Q: What does ωB97M-V/SMD//B3LYP-D4 with no outer waters give for [Zr(OH)₄(H₂O)₂](aq) + H₃PO₄(aq) = [Zr(HPO₄)(OH)₂(H₂O)₃](aq) + H₂O (ligand, in any protonation state: phosphate) (remark: not checked against measurements, and ωB97M-V/SMD's mean absolute error on binding constants is 8.1 log units)?
A: The log10 of the equilibrium constant at 25 °C is 10.8 and the standard Gibbs energy of reaction at 25 °C is -61.5 kJ/mol.

Q: What does ωB97M-V/SMD//B3LYP-D4 with 12 explicit outer waters plus a DLPNO-CCSD(T) correction found without them give for the reaction [SiO(OH)₃]⁻ + C₆H₈O₇ ⇌ [Si(C₆H₆O₇)(OH)₃]⁻ + H₂O in aqueous solution (ligand, in any protonation state: citrate) (remark: not checked against measurements, and ωB97M-V/SMD's mean absolute error on binding constants is 1.8 log units)?
A: The log10 of the equilibrium constant at 25 °C is 3.9.

Task: estimate the ωB97M-V/C-PCM//B3LYP-D4 with no outer waters result for the formation of [TiO(C₂H₅NO₂)(H₂O)₄]²⁺ from [TiO(H₂O)₅]²⁺ and C₂H₅NO₂ in aqueous solution with release of H₂O (ligand, in any protonation state: glycinate) (remark: not checked against measurements, and ωB97M-V/SMD's mean absolute error on binding constants is 8.1 log units).
Answer: log10 of the equilibrium constant at 25 °C 8.1

Task: estimate the PBE0-D3(BJ)/SMD//B3LYP-D4 with 12 explicit outer waters result for the reaction [MoO₃(OH)]⁻ + H₄SiO₄ ⇌ [MoO₃(H₃SiO₄)]⁻ + H₂O in aqueous solution (ligand, in any protonation state: silicate) (remark: not checked against measurements, and ωB97M-V/SMD's mean absolute error on binding constants is 1.8 log units).
Answer: log10 of the equilibrium constant at 25 °C 1.0

Q: What does r2SCAN-D4/SMD//B3LYP-D4 with 12 explicit outer waters give for the reaction [Si(C₂H₃O₂)(OH)₄]⁻ + C₂H₄O₂ ⇌ [Si(C₂H₃O₂)₂(OH)₃]⁻ + H₂O in aqueous solution (ligand, in any protonation state: acetate) (remark: not checked against measurements, and ωB97M-V/SMD's mean absolute error on binding constants is 1.8 log units)?
A: The log10 of the equilibrium constant at 25 °C is 1.3.

Task: estimate the ωB97M-V/C-PCM//B3LYP-D4 with no outer waters result for [Zr(C₂H₄NO₂)(OH)₃(H₂O)](aq) + C₂H₅NO₂(aq) = [Zr(C₂H₄NO₂)₂(OH)₂(H₂O)](aq) + H₂O (ligand, in any protonation state: glycinate) (remark: not checked against measurements, and ωB97M-V/SMD's mean absolute error on binding constants is 8.1 log units).
Answer: log10 of the equilibrium constant at 25 °C 5.3

Q: What does PBE0-D3(BJ)/SMD//B3LYP-D4 with 12 explicit outer waters give for [Si(OH)₄](aq) + C₆H₆O₂(aq) = [Si(C₆H₅O₂)(OH)₃](aq) + H₂O (ligand, in any protonation state: catecholate) (remark: not checked against measurements, and ωB97M-V/SMD's mean absolute error on binding constants is 1.8 log units)?
A: The log10 of the equilibrium constant at 25 °C is -3.7.

Q: What does LC-ωPBE-D3(BJ)/SMD//B3LYP-D4 with no outer waters give for the reaction [VO₂(H₂O)₄]⁺ + H₄SiO₄ ⇌ [VO(H₃SiO₄)(OH)(H₂O)₃]⁺ + H₂O in aqueous solution (ligand, in any protonation state: silicate) (remark: not checked against measurements, and ωB97M-V/SMD's mean absolute error on binding constants is 8.1 log units)?
A: The log10 of the equilibrium constant at 25 °C is -0.1.

Task: estimate the ωB97M-V/C-PCM//B3LYP-D4 with no outer waters result for the aqueous equilibrium [WO4]²⁻ + H2O2 ⇌ [WO3(O2)]²⁻ + H2O (ligand, in any protonation state: peroxide) (remark: not checked against measurements, and ωB97M-V/SMD's mean absolute error on binding constants is 8.1 log units).
Answer: log10 of the equilibrium constant at 25 °C 4.1

Q: What does r2SCAN-D4/SMD//B3LYP-D4 with no outer waters and a literature proton hydration energy give for the aqueous speciation reaction [HfCl₂(OH)₂(H₂O)₂] + Cl⁻ + H⁺ = [HfCl₃(OH)(H₂O)₂] + H₂O (remark: not checked against measurements, and ωB97M-V/SMD's mean absolute error on binding constants is 8.1 log units)?
A: The log10 of the equilibrium constant at 25 °C is 5.7.

Task: estimate the ωB97M-V/SMD//B3LYP-D4 with no outer waters result for [MoO₂(OH)₂(H₂O)](aq) + C₂H₅NO₂(aq) = [MoO₂(C₂H₄NO₂)(OH)(H₂O)](aq) + H₂O (ligand, in any protonation state: glycinate) (remark: not checked against measurements, and ωB97M-V/SMD's mean absolute error on binding constants is 8.1 log units).
Answer: log10 of the equilibrium constant at 25 °C 3.3 and standard Gibbs energy of reaction at 25 °C -19.1 kJ/mol

Q: What does LC-ωPBE-D3(BJ)/SMD//B3LYP-D4 with no outer waters and a literature proton hydration energy give for the aqueous equilibrium [VO(OH)3] + Cl⁻ + H2O + H⁺ ⇌ [VO2Cl(H2O)3] (remark: not checked against measurements, and ωB97M-V/SMD's mean absolute error on binding constants is 8.1 log units)?
A: The log10 of the equilibrium constant at 25 °C is 0.2.

Q: What does ωB97M-V/SMD//B3LYP-D4 with no outer waters give for the reaction [SiF₃(OH)₂]⁻ + HF ⇌ [SiF₄(OH)]⁻ + H₂O in aqueous solution (remark: not checked against measurements, and ωB97M-V/SMD's mean absolute error on binding constants is 8.1 log units)?
A: The log10 of the equilibrium constant at 25 °C is 6.8 and the standard Gibbs energy of reaction at 25 °C is -38.9 kJ/mol.

Q: What does ωB97M-V/SMD//B3LYP-D4 with 12 explicit outer waters plus a DLPNO-CCSD(T) correction found without them give for the reaction [Ti(OH)₄(H₂O)₂] + NO₃⁻ + H⁺ ⇌ [TiO(NO₃)(OH)(H₂O)₃] + H₂O in aqueous solution (ligand, in any protonation state: nitrate) (remark: not checked against measurements, and ωB97M-V/SMD's mean absolute error on binding constants is 1.8 log units)?
A: The log10 of the equilibrium constant at 25 °C is 12.4.

Q: What does DLPNO-CCSD(T)/CBS//B3LYP-D4 plus ωB97M-V/SMD solvation with no outer waters give for [Si(OH)₄](aq) + C₃H₄O₄(aq) = [Si(C₃H₃O₄)(OH)₃](aq) + H₂O (ligand, in any protonation state: malonate) (remark: not checked against measurements, and ωB97M-V/SMD's mean absolute error on binding constants is 8.1 log units)?
A: The log10 of the equilibrium constant at 25 °C is -4.1.

Task: estimate the ωB97M-V/SMD//B3LYP-D4 with no outer waters result for [WO₂(OH)₂(H₂O)₂](aq) + H₂O₂(aq) = [WO(O₂)(OH)₂(H₂O)₂](aq) + H₂O (ligand, in any protonation state: peroxide) (remark: not checked against measurements, and ωB97M-V/SMD's mean absolute error on binding constants is 8.1 log units).
Answer: log10 of the equilibrium constant at 25 °C 2.6 and standard Gibbs energy of reaction at 25 °C -15.0 kJ/mol

Q: What does ωB97M-V/SMD//B3LYP-D4 with 12 explicit outer waters plus a DLPNO-CCSD(T) correction found without them give for the aqueous equilibrium [Si(OH)4] + C2H4O2 ⇌ [Si(C2H3O2)(OH)3] + H2O (ligand, in any protonation state: acetate) (remark: not checked against measurements, and ωB97M-V/SMD's mean absolute error on binding constants is 1.8 log units)?
A: The log10 of the equilibrium constant at 25 °C is -2.8.

Task: estimate the LC-ωPBE-D3(BJ)/SMD//B3LYP-D4 with no outer waters result for [Hf(OH)₆]²⁻(aq) + C₂H₅NO₂(aq) ⇌ [Hf(C₂H₄NO₂)(OH)₅]²⁻(aq) + H₂O (ligand, in any protonation state: glycinate) (remark: not checked against measurements, and ωB97M-V/SMD's mean absolute error on binding constants is 8.1 log units).
Answer: log10 of the equilibrium constant at 25 °C 4.1

Q: What does r2SCAN-D4/SMD//B3LYP-D4 with no outer waters give for the aqueous equilibrium [AsO2(OH)2]⁻ + H2O2 ⇌ [AsO2(HO2)(OH)]⁻ + H2O (ligand, in any protonation state: peroxide) (remark: not checked against measurements, and ωB97M-V/SMD's mean absolute error on binding constants is 8.1 log units)?
A: The log10 of the equilibrium constant at 25 °C is -1.0.

Task: estimate the PBE0-D3(BJ)/SMD//B3LYP-D4 with 12 explicit outer waters result for ligand substitution in aqueous medium ([Ti(OH)₄(H₂O)₂] + C₃H₇NO₂ ⇄ [Ti(C₃H₆NO₂)(OH)₃(H₂O)] + 2 H₂O) (ligand, in any protonation state: β-alaninate) (remark: not checked against measurements, and ωB97M-V/SMD's mean absolute error on binding constants is 1.8 log units).
Answer: log10 of the equilibrium constant at 25 °C 5.0

Q: What does PBE0-D3(BJ)/SMD//B3LYP-D4 with no outer waters and a literature proton hydration energy give for the aqueous equilibrium [TaO(OH)3(H2O)2] + NCS⁻ + H⁺ ⇌ [Ta(NCS)(OH)4(H2O)] + H2O (ligand, in any protonation state: thiocyanate) (remark: not checked against measurements, and ωB97M-V/SMD's mean absolute error on binding constants is 8.1 log units)?
A: The log10 of the equilibrium constant at 25 °C is 10.4.

Task: estimate the r2SCAN-D4/SMD//B3LYP-D4 with 12 explicit outer waters result for [SiO₂(OH)₂]²⁻(aq) + C₄H₆O₅(aq) ⇌ [Si(C₄H₃O₅)(OH)₃]²⁻(aq) + H₂O (ligand, in any protonation state: L-malate) (remark: not checked against measurements, and ωB97M-V/SMD's mean absolute error on binding constants is 1.8 log units).
Answer: log10 of the equilibrium constant at 25 °C 8.4

Task: estimate the PBE0-D3(BJ)/SMD//B3LYP-D4 with 12 explicit outer waters result for the aqueous speciation reaction [Pt(OH)₄(H₂O)₂] + Cl⁻ + H⁺ = [PtCl(OH)₃(H₂O)₂] + H₂O (remark: not checked against measurements, and ωB97M-V/SMD's mean absolute error on binding constants is 1.8 log units).
Answer: log10 of the equilibrium constant at 25 °C 6.1

Task: estimate the r2SCAN-D4/SMD//B3LYP-D4 with no outer waters and a literature proton hydration energy result for the aqueous equilibrium [TiCl(OH)(H2O)4]²⁺ + Cl⁻ + H⁺ ⇌ [TiCl2(H2O)4]²⁺ + H2O (remark: not checked against measurements, and ωB97M-V/SMD's mean absolute error on binding constants is 8.1 log units).
Answer: log10 of the equilibrium constant at 25 °C -3.5

Task: estimate the r2SCAN-D4/SMD//B3LYP-D4 with no outer waters and a literature proton hydration energy result for the aqueous speciation reaction [MoOCl(OH)₂(H₂O)₂] + Cl⁻ + H⁺ = [MoOCl₂(OH)(H₂O)₂] + H₂O (remark: not checked against measurements, and ωB97M-V/SMD's mean absolute error on binding constants is 8.1 log units).
Answer: log10 of the equilibrium constant at 25 °C 6.3

Q: What does PBE0-D3(BJ)/SMD//B3LYP-D4 with no outer waters give for the reaction [AsO₂(HO₂)(OH)]⁻ + H₂O₂ ⇌ [AsO₂(HO₂)₂]⁻ + H₂O in aqueous solution (ligand, in any protonation state: peroxide) (remark: not checked against measurements, and ωB97M-V/SMD's mean absolute error on binding constants is 8.1 log units)?
A: The log10 of the equilibrium constant at 25 °C is -3.5.

Q: What does PBE0-D3(BJ)/SMD//B3LYP-D4 with 12 explicit outer waters give for the complexation reaction [Zr(OH)₄(H₂O)₂] + C₃H₄O₄ → [Zr(C₃H₂O₄)(OH)₂(H₂O)₄] in water (ligand, in any protonation state: malonate) (remark: not checked against measurements, and ωB97M-V/SMD's mean absolute error on binding constants is 1.8 log units)?
A: The log10 of the equilibrium constant at 25 °C is 7.0.

Task: estimate the PBE0-D3(BJ)/SMD//B3LYP-D4 with 12 explicit outer waters result for the reaction [SiO₂(OH)₂]²⁻ + C₃H₄O₄ ⇌ [Si(C₃H₂O₄)(OH)₄]²⁻ in aqueous solution (ligand, in any protonation state: malonate) (remark: not checked against measurements, and ωB97M-V/SMD's mean absolute error on binding constants is 1.8 log units; a species often fell apart among outer waters).
Answer: log10 of the equilibrium constant at 25 °C 3.3

Q: What does r2SCAN-D4/SMD//B3LYP-D4 with no outer waters give for the reaction [Hf(OH)₂(H₂O)₆]²⁺ + C₂H₂O₄ ⇌ [Hf(C₂O₄)(H₂O)₆]²⁺ + 2 H₂O in aqueous solution (ligand, in any protonation state: oxalate) (remark: not checked against measurements, and ωB97M-V/SMD's mean absolute error on binding constants is 8.1 log units)?
A: The log10 of the equilibrium constant at 25 °C is 10.9.

Q: What does ωB97M-V/SMD//B3LYP-D4 with 12 explicit outer waters give for the formation of [Zr(H₂PO₄)(OH)(H₂O)₆]²⁺ from [Zr(OH)₂(H₂O)₆]²⁺ and H₃PO₄ in aqueous solution with release of H₂O (ligand, in any protonation state: phosphate) (remark: not checked against measurements, and ωB97M-V/SMD's mean absolute error on binding constants is 1.8 log units)?
A: The log10 of the equilibrium constant at 25 °C is 2.9 and the standard Gibbs energy of reaction at 25 °C is -16.3 kJ/mol.

Q: What does LC-ωPBE-D3(BJ)/SMD//B3LYP-D4 with no outer waters and a literature proton hydration energy give for the reaction [SnCl₂(OH)₄]²⁻ + Cl⁻ + H⁺ ⇌ [SnCl₃(OH)₃]²⁻ + H₂O in aqueous solution (remark: not checked against measurements, and ωB97M-V/SMD's mean absolute error on binding constants is 8.1 log units)?
A: The log10 of the equilibrium constant at 25 °C is 13.1.

Q: What does PBE0-D3(BJ)/SMD//B3LYP-D4 with no outer waters give for the aqueous equilibrium [WOF4(H2O)] + HF ⇌ [WF5(OH)] + H2O (remark: not checked against measurements, and ωB97M-V/SMD's mean absolute error on binding constants is 8.1 log units)?
A: The log10 of the equilibrium constant at 25 °C is -8.7.